Within r2SCAN+U+rVV10 shifted to the HSE06 gap, Cl8Fe2In (Cm, No. 8) is found to have a refractive index at 589 nm (along b) of 1.87, a refractive index at 589 nm (at 39° from c) of 1.94 and a refractive index at 589 nm (at 42° from a) of 1.99.
C5H5ON3 (P-1, No. 2) was studied in r2SCAN+rVV10 shifted to the HSE06 gap, where its refractive index at 589 nm (at 51° from c) equals 1.49, its refractive index at 589 nm (at 19° from b) equals 1.91 and its refractive index at 589 nm (at 41° from c) equals 1.98.
Within r2SCAN shifted to the HSE06 gap, Ca2CuUS5 (Cmc21) is found to have a refractive index at 589 nm (along a) of 2.88, a refractive index at 589 nm (along b) of 3.13 and a refractive index at 589 nm (along c) of 2.56.
Cs3O8Se2Tl (P-3m1, No. 164) was studied in r2SCAN shifted to the HSE06 gap, where its refractive index at 589 nm (across c) equals 1.73 and its refractive index at 589 nm (along c) equals 1.75.
O4PdS (C2/c, No. 15) was studied in r2SCAN shifted to the HSE06 gap, where its refractive index at 589 nm (along b) equals 1.88, its refractive index at 589 nm (at 33° from a) equals 1.88 and its refractive index at 589 nm (at 24° from c) equals 2.03.
Within r2SCAN+rVV10 shifted to the HSE06 gap, Ag2AlGaSe4 (I-4, No. 82) is found to have a refractive index at 589 nm (across c) of 2.86 and a refractive index at 589 nm (along c) of 2.79.
BaF8Sc2 (C2/m, No. 12) was studied in r2SCAN shifted to the HSE06 gap, where its refractive index at 589 nm (at 34° from c) equals 1.59, its refractive index at 589 nm (at 26° from a) equals 1.60 and its refractive index at 589 nm (along b) equals 1.61.
CuS8Sc4Y (R3m, No. 160) was studied in r2SCAN shifted to the HSE06 gap, where its refractive index at 589 nm (across c) equals 2.86 and its refractive index at 589 nm (along c) equals 2.85.
Within r2SCAN shifted to the HSE06 gap, AlCuF6K (Pnma, No. 62) is found to have a refractive index at 589 nm (along a) of 1.44, a refractive index at 589 nm (along b) of 1.40 and a refractive index at 589 nm (along c) of 1.41.
Within r2SCAN+U+rVV10 shifted to the HSE06 gap, MoSe6ICl6 (P-1) is found to have a refractive index at 589 nm (at 25° from c) of 2.50, a refractive index at 589 nm (at 25° from b) of 2.74 and a refractive index at 589 nm (at 12° from a) of 3.75.
KTaN2 (I-42d) was studied in r2SCAN shifted to the HSE06 gap, where its refractive index at 589 nm (across c) equals 2.34 and its refractive index at 589 nm (along c) equals 2.37.
Within r2SCAN+U+rVV10 shifted to the HSE06 gap, BrCl3CrRb2 (Aea2, No. 41) is found to have a refractive index at 589 nm (along a) of 1.98, a refractive index at 589 nm (along b) of 1.98 and a refractive index at 589 nm (along c) of 1.71.
CaO11Ti5 (Pnma, No. 62) was studied in r2SCAN shifted to the HSE06 gap, where its refractive index at 589 nm (along a) equals 2.23, its refractive index at 589 nm (along b) equals 2.25 and its refractive index at 589 nm (along c) equals 2.26.
Within r2SCAN+rVV10 shifted to the HSE06 gap, Ca3Ce2ThAs6 (C2/m) is found to have a refractive index at 589 nm (along b) of 3.08, a refractive index at 589 nm (at 3° from a) of 3.15 and a refractive index at 589 nm (nearly perpendicular to the ab plane) of 2.82.
Within r2SCAN+rVV10 shifted to the HSE06 gap, Br4I2OsRb2 (Fmmm, No. 69) is found to have a refractive index at 589 nm (along a) of 2.88, a refractive index at 589 nm (along b) of 2.75 and a refractive index at 589 nm (along c) of 2.17.
Within r2SCAN shifted to the HSE06 gap, CdVO3Cl (Pnma) is found to have a refractive index at 589 nm (along a) of 2.13, a refractive index at 589 nm (along b) of 2.03 and a refractive index at 589 nm (along c) of 2.03.
Rb3CeDy2S6 (C2/m) was studied in r2SCAN+rVV10 shifted to the HSE06 gap, where its refractive index at 589 nm (perpendicular to the ab plane) equals 1.99, its refractive index at 589 nm (at 33° from a) equals 2.08 and its refractive index at 589 nm (at 33° from b) equals 2.08.
BeCsN3U (P21/m, No. 11) was studied in r2SCAN shifted to the HSE06 gap, where its refractive index at 589 nm (at 31° from a) equals 2.13, its refractive index at 589 nm (at 56° from c) equals 2.67 and its refractive index at 589 nm (along b) equals 2.71.
B2Ba4N4O (Cmce, No. 64) was studied in r2SCAN shifted to the HSE06 gap, where its refractive index at 589 nm (along a) equals 2.06, its refractive index at 589 nm (along b) equals 2.12 and its refractive index at 589 nm (along c) equals 2.12.
MgFe2PdO6 (R3) was studied in r2SCAN+U shifted to the HSE06 gap, where its refractive index at 589 nm (across c) equals 2.86 and its refractive index at 589 nm (along c) equals 2.84.
Co2N4Sr5 (P4/ncc, No. 130) was studied in r2SCAN shifted to the HSE06 gap, where its refractive index at 589 nm (across c) equals 2.36 and its refractive index at 589 nm (along c) equals 2.73.
C12H8Br2O2S (C2/c, No. 15) was studied in r2SCAN+rVV10 shifted to the HSE06 gap, where its refractive index at 589 nm (along b) equals 1.80, its refractive index at 589 nm (at 6° from c) equals 1.88 and its refractive index at 589 nm (nearly perpendicular to the bc plane) equals 1.95.
Cl6HfHg3S2 (P21/c, No. 14) was studied in r2SCAN+rVV10 shifted to the HSE06 gap, where its refractive index at 589 nm (nearly perpendicular to the bc plane) equals 2.11, its refractive index at 589 nm (at 8° from c) equals 2.23 and its refractive index at 589 nm (along b) equals 2.25.
Within r2SCAN+rVV10 shifted to the HSE06 gap, Nb2S10Si (P21212, No. 18) is found to have a refractive index at 589 nm (along a) of 2.74, a refractive index at 589 nm (along b) of 2.39 and a refractive index at 589 nm (along c) of 2.63.
AgLiTe2Tl2 (Ibam, No. 72) was studied in r2SCAN+rVV10 shifted to the HSE06 gap, where its refractive index at 589 nm (along a) equals 4.55, its refractive index at 589 nm (along b) equals 4.19 and its refractive index at 589 nm (along c) equals 4.48.
Within r2SCAN+rVV10 shifted to the HSE06 gap, C6H14Cl2MnN2O4 (P21) is found to have a refractive index at 589 nm (at 40° from a) of 1.60, a refractive index at 589 nm (along b) of 1.60 and a refractive index at 589 nm (at 30° from c) of 1.64.
Within r2SCAN+rVV10 shifted to the HSE06 gap, C35H33NO4S (P1, No. 1) is found to have a refractive index at 589 nm (at 25° from b) of 1.71, a refractive index at 589 nm (nearly perpendicular to the bc plane) of 1.77 and a refractive index at 589 nm (at 21° from c) of 1.86.
UO2Cl2·H2O (P21/m, No. 11) was studied in r2SCAN shifted to the HSE06 gap with spin–orbit coupling, where its refractive index at 589 nm (at 27° from c) equals 1.75, its refractive index at 589 nm (at 18° from a) equals 1.78 and its refractive index at 589 nm (along b) equals 1.85. Measurements on UO2Cl2(H2O) (phase not stated) find a refractive index of 1.672 (at 589 nm, least principal value).
Ca2N4Os (P21, No. 4) was studied in r2SCAN shifted to the HSE06 gap, where its refractive index at 589 nm (at 11° from c) equals 2.59, its refractive index at 589 nm (along b) equals 2.61 and its refractive index at 589 nm (at 28° from a) equals 2.64.
Li2MgO8P2Ra (P-3, No. 147) was studied in r2SCAN shifted to the HSE06 gap, where its refractive index at 589 nm (across c) equals 1.64 and its refractive index at 589 nm (along c) equals 1.66.
Cd3Tl2Sb3 (C2/m) was studied in r2SCAN shifted to the HSE06 gap with spin–orbit coupling, where its refractive index at 589 nm (along b) equals 4.54, its refractive index at 589 nm (at 13° from c) equals 4.64 and its refractive index at 589 nm (at 36° from a) equals 4.82.
Within r2SCAN shifted to the HSE06 gap, Rb2ZnO2 (Ibam) is found to have a refractive index at 589 nm (along a) of 1.80, a refractive index at 589 nm (along b) of 1.78 and a refractive index at 589 nm (along c) of 1.84.